DFT results

amorphous 3:2:1 indium-gallium-zinc oxide, Ga atom (bonded to 4 O; 3.19 Å from the defect) at an O vacancy (charge +2; the missing O was bonded to 1 In and 2 Ga; nearest metals In at 2.2 Å, Ga at 2.4 Å, Ga at 3.2 Å, In at 3.7 Å and Ga at 3.8 Å) / DFT-r2SCAN (remark: such values missed their lab check; a learned potential made the glass) / C_Q(⁷¹Ga) 21.5 MHz / asymmetry parameter η of the electric field gradient tensor 0.52
amorphous GaZnO_x (Ga/Zn = 1/2), Ga atom (bonded to 4 O at 1.84 to 1.89 Å), pristine, quenched model 4 / DFT-r2SCAN (remark: such values missed their lab check; a learned potential made the glass; the sign means little, as η is near 1) / C_Q(⁷¹Ga) -11.9 MHz / asymmetry parameter η of the electric field gradient tensor 0.99
amorphous GaZnO_x (Ga/Zn = 1/1), Ga atom (bonded to 4 O; 3.85 Å from the defect) at an O vacancy holding two H (charge +2; as one H on metal and a hydroxyl; the missing O was bonded to 2 Ga and 1 Zn; nearest metals Ga at 1.7 Å, Ga at 1.9 Å, Zn at 2.3 Å, Zn at 2.7 Å and Ga at 3.4 Å) / LAK on r2SCAN geometries (remark: such values missed their lab check; a learned potential made the glass; the sign means little, as η is near 1) / C_Q(⁷¹Ga) -22.3 MHz
amorphous InGaO_x (In/Ga = 1/5), Ga atom (with a share of the trapped electrons; neighbours O at 1.88, 1.96, 2.02 and 2.06 Å; nearest metal Ga at 2.63 Å; 1.71 Å from the defect) at an O vacancy (charge 0; the missing O was bonded to 3 Ga; nearest metals Ga at 1.5 Å, Ga at 1.7 Å, Ga at 1.9 Å, Ga at 3.6 Å and Ga at 3.6 Å) / HSE06 on r2SCAN geometries (remark: such values missed their lab check; a learned potential made the glass) / C_Q(⁷¹Ga) -15.6 MHz / asymmetry parameter η of the electric field gradient tensor 0.54
amorphous GaZnO_x (Ga/Zn = 2/1), Ga atom (bonded to 4 O at 1.81 to 1.86 Å), pristine, quenched model 6 / HSE06 on r2SCAN geometries (remark: such values missed their lab check; a learned potential made the glass) / C_Q(⁷¹Ga) 19.0 MHz
amorphous Ga2O3, Ga atom (bonded to 4 O; 3.27 Å from the defect) at an O vacancy holding one H (charge +1; as H on metal; the missing O was bonded to 3 Ga; nearest metals Ga at 2.0 Å, Ga at 2.0 Å, Ga at 2.2 Å, Ga at 3.1 Å and Ga at 3.3 Å) / LAK on r2SCAN geometries (remark: such values missed their lab check; a learned potential made the glass) / C_Q(⁷¹Ga) 16.7 MHz
amorphous InGaO_x (In/Ga = 1/2), Ga atom (bonded to 4 O; to 5 O without the defect; 2.37 Å from the defect) at an O vacancy holding one H (charge +1; as H on metal; the missing O was bonded to 1 In and 3 Ga; nearest metals Ga at 1.9 Å, Ga at 1.9 Å, Ga at 2.4 Å, In at 2.7 Å and Ga at 3.2 Å) / DFT-r2SCAN (remark: such values missed their lab check; a learned potential made the glass) / C_Q(⁷¹Ga) 28.2 MHz / asymmetry parameter η of the electric field gradient tensor 0.55
amorphous Ga-Zn oxide (Ga:Zn = 5:1), Ga atom (neighbours O at 1.88, 1.89, 1.93 and 1.98 Å; H at 1.68 Å; nearest metal Ga at 2.78 Å; 1.68 Å from the defect) at interstitial H (charge -1; as H on metal; nearest metals Ga at 1.7 Å, Ga at 1.8 Å, Ga at 2.8 Å, Ga at 3.0 Å and Ga at 3.6 Å) / HSE06 on r2SCAN geometries (remark: such values missed their lab check; a learned potential made the glass; usually not the lowest form at this charge; includes a lasting rearrangement of the glass) / C_Q(⁷¹Ga) 24.4 MHz / asymmetry parameter η of the electric field gradient tensor 0.09
amorphous InGaO_x (In/Ga = 2/1), Ga atom (bonded to 4 O; 3.70 Å from the defect) at interstitial H (charge -1; as H on metal; nearest metals In at 1.9 Å, In at 2.3 Å, Ga at 3.0 Å, Ga at 3.1 Å and In at 3.2 Å) / HSE06 on r2SCAN geometries (remark: such values missed their lab check; a learned potential made the glass; usually not the lowest form at this charge; the sign means little, as η is near 1) / C_Q(⁷¹Ga) -14.5 MHz
amorphous 1:4:1 indium-gallium-zinc oxide, Ga atom (bonded to 4 O; 3.19 Å from the defect) at an O vacancy (charge 0; the missing O was bonded to 1 In and 3 Ga; nearest metals Ga at 1.5 Å, Ga at 2.0 Å, Ga at 2.4 Å, In at 2.5 Å and Ga at 3.2 Å) / HSE06 on r2SCAN geometries (remark: such values missed their lab check; a learned potential made the glass) / C_Q(⁷¹Ga) 17.1 MHz
amorphous InGaZnO4, Ga atom (bonded to 4 O; 3.41 Å from the defect) at an O vacancy with one H 2.4 Å away (charge -1; as H on metal; the missing O was bonded to 3 In and 1 Ga; the metals nearest to the vacant site are Ga at 1.4 Å, In at 1.9 Å, In at 2.1 Å, In at 2.5 Å and Ga at 3.4 Å) / HSE06 on r2SCAN geometries (remark: such values missed their lab check; a learned potential made the glass; it may ionize in a larger cell; metals trap two of the electrons, and in HSE06 such forms are almost never as stable as charge +1) / C_Q(⁷¹Ga) 16.1 MHz
amorphous 1:3:2 indium-gallium-zinc oxide, Ga atom (bonded to 4 O at 1.90 to 1.99 Å), pristine, quenched model 6 / HSE06 on r2SCAN geometries (remark: such values missed their lab check; a learned potential made the glass) / C_Q(⁷¹Ga) 23.3 MHz